Relaxed structures from a DFT study of Br on P's site in Ga3AlP4 (P-43m)

They can include metastable forms and reference structures, such as a clean host or a free molecule. Learned potentials proposed many of the starting structures, and made any amorphous part.

A periodic cell (Al6BrGa18P23), relaxed in DD-RSH-CAM with forces of up to 0.10 eV/Å left:
48
Lattice="-5.4595 -5.4595 5.4595 -5.4595 5.4595 5.4595 -5.4595 0 -10.9189" pbc="T T T"
P -6.847 1.284 -6.8
Ga -7.907 -2.422 -5.747
Ga -8.21 2.69 -5.462
Al -10.933 0.021 -5.442
Al -5.459 -0.012 -5.442
Br -9.581 -4.115 -4.108
P -9.577 1.349 -4.078
P -4.094 1.359 -4.095
P -6.789 -1.349 -4.035
Ga -8.184 0.023 -2.726
Ga -2.723 0.007 -2.736
Ga -10.935 2.73 -2.743
Ga -11.501 -2.124 -2.125
P -4.095 -1.343 -1.365
P -12.271 1.33 -1.394
P -6.813 1.38 -1.363
P -9.45 -1.352 -1.336
P -9.591 4.065 -1.341
Ga -8.168 -2.749 0.034
Al -10.905 -0.04 -0.037
Al -5.469 0.009 -0.007
Ga -8.184 2.714 0.018
P -12.263 -1.405 1.32
P -1.378 -1.367 1.356
P -6.826 -1.342 1.366
P -9.573 1.355 1.353
P -4.114 1.361 1.353
P -6.819 4.111 1.352
Ga -10.898 -2.73 2.736
Ga -5.485 -2.737 2.704
Ga -8.199 0.023 2.727
Ga -2.756 -0.015 2.714
Ga -10.879 2.711 2.741
Ga -5.475 2.728 2.716
Ga -13.466 -0.232 2.901
P -6.816 -4.095 4.105
P -9.554 -1.347 4.092
P -4.171 -1.341 4.078
P -12.273 1.368 4.097
P -6.824 1.369 4.092
P -4.085 4.078 4.079
Ga -8.219 -2.747 5.446
Ga -8.202 2.727 5.44
Al -5.517 5.365 5.383
Al -10.909 0.012 5.463
P -6.852 -1.35 6.752
P -9.575 1.388 6.815
Ga -8.21 -0.011 8.147
